Calculated properties

| Crystal | Space group | Case | Method | Dilute heat of solution of Sb [eV] | Solution energy of Sb referenced to its chemical potential at saturation [eV] | Change in crystal volume on incorporating a single antimony impurity [Å³] |
|---|---|---|---|---|---|---|
| Ti2CN | #166 | isolated Sb solute atom | r2SCAN | 5.57 | 5.57 | 6.9 |
| Ta5NbC6 | #12 | isolated Sb solute atom | r2SCAN | 4.87 | 4.87 | 4.7 |